Simulation summary

film of Zn(0001) on BeO(10-10) by r²SCAN+rVV10 (remark: this method failed a lab check: work of separation) -> ideal work of separation 0.703 J/m²
P63/mmc Mg(0001) on Fd-3m YRh2(111) by r²SCAN+rVV10 -> ideal work of separation 2.26 J/m², minimum atom–atom distance between film and substrate 2.68 angstrom, interfacial contact potential 0.442 eV
film of SnO2(110) on Ca3SiO(100) by r²SCAN+rVV10 -> ideal work of separation 2.11 J/m², minimum atom–atom distance between film and substrate 2.26 angstrom, interface dipole Δ 3.54 eV
film of InSbS3(001) on NaLuS2(10-14) by r²SCAN+rVV10 -> ideal work of separation 0.335 J/m², minimum atom–atom distance between film and substrate 2.78 angstrom, interface dipole Δ 0.412 eV
film of CrB(111) on AlGaN2(010) [wurtzite (10-10)] by r²SCAN+rVV10 (remark: this method failed a lab check: work of separation) -> ideal work of separation 2.29 J/m²
film of Cs2S(001) on AgGaS2(101), lattice match 2 by r²SCAN+rVV10 -> ideal work of separation 0.731 J/m², minimum atom–atom distance between film and substrate 2.21 angstrom, interface dipole Δ -2.56 eV
film of CoSi(111) on Na2Se(111) by r²SCAN+rVV10 (remark: this method failed a lab check: work of separation) -> ideal work of separation 0.623 J/m²
Pm-3m RuAl(110) on I4/mmm Bi2O2Te(103) by r²SCAN+rVV10 (remark: this method failed a lab check: work of separation) -> ideal work of separation 2.11 J/m²
film of ZnAl2O4(110) on cubic PbTiO3(110), lattice match 2 by r²SCAN+rVV10 -> ideal work of separation 3.02 J/m², minimum atom–atom distance between film and substrate 1.84 angstrom, interface dipole Δ 1.25 eV
P63/mmc MoSe2(0001) on Fm-3m Ar(111) by r²SCAN+rVV10 -> ideal work of separation 0.146 J/m², minimum atom–atom distance between film and substrate 3.83 angstrom, interface dipole Δ 0.0746 eV
film of AlInN2(100) [wurtzite (11-20)] on CaF2(110) by r²SCAN+rVV10 -> ideal work of separation 1.30 J/m², minimum atom–atom distance between film and substrate 1.79 angstrom, interface dipole Δ 3.16 eV
P21/c La2SiO5(100) on P21/m TiS3(001) by r²SCAN+rVV10 -> ideal work of separation 0.456 J/m², minimum atom–atom distance between film and substrate 3.11 angstrom, interface dipole Δ -0.0884 eV
MnBi2Te4 bilayer by r²SCAN+rVV10 (remark: this method failed a lab check: work of separation) -> W_sep 0.303 J/m²
film of HfSiS(001) on Rb2ZnCl4(001) by r²SCAN+rVV10 (remark: this method failed a lab check: work of separation) -> ideal work of separation 0.249 J/m²
film of Ag(100) on K2PtS2(011) by r²SCAN+rVV10 (remark: this method failed a lab check: work of separation) -> ideal work of separation 0.607 J/m²
film of NbRu(101) on Cr3C(010), lattice match 2 by r²SCAN+rVV10 -> ideal work of separation 5.46 J/m², minimum atom–atom distance between film and substrate 2.34 angstrom, interfacial contact potential -0.282 eV
Pm-3m SmRh(100) on P63/mmc AlTi4N3(0001) by r²SCAN+rVV10 -> ideal work of separation 4.96 J/m², minimum atom–atom distance between film and substrate 2.33 angstrom, interfacial contact potential -0.561 eV
film of Co2MnGa(111) on Cu(111), lattice match 2 by r²SCAN+rVV10 -> ideal work of separation 3.53 J/m², minimum atom–atom distance between film and substrate 2.28 angstrom, interfacial contact potential -0.872 eV
film of Cu2HgSiS4(010) on ZrS2(0001) by r²SCAN+rVV10 -> ideal work of separation 0.295 J/m², minimum atom–atom distance between film and substrate 2.39 angstrom, interface dipole Δ -0.176 eV
I4/mmm In(110) on Pm-3m ThTe(111), fit 3 by r²SCAN+rVV10 -> ideal work of separation 1.98 J/m², minimum atom–atom distance between film and substrate 3.23 angstrom, interfacial contact potential 1.32 eV
film of ZnAs2(100) on Sr3P4(010) by r²SCAN+rVV10 -> ideal work of separation 0.741 J/m², minimum atom–atom distance between film and substrate 2.32 angstrom, interface dipole Δ 1.13 eV
film of Mo2N(001) on CoO(100) by r²SCAN+rVV10 (remark: this method failed a lab check: work of separation) -> ideal work of separation 3.30 J/m²
film of TiC(100) on TaSb2(20-1) by r²SCAN+rVV10 -> ideal work of separation 1.12 J/m², minimum atom–atom distance between film and substrate 2.19 angstrom, interfacial contact potential -0.340 eV
film of Cu3NbS4(100) on hexagonal GaN(11-20) by r²SCAN+rVV10 -> ideal work of separation 0.905 J/m², minimum atom–atom distance between film and substrate 1.89 angstrom, interface dipole Δ -0.468 eV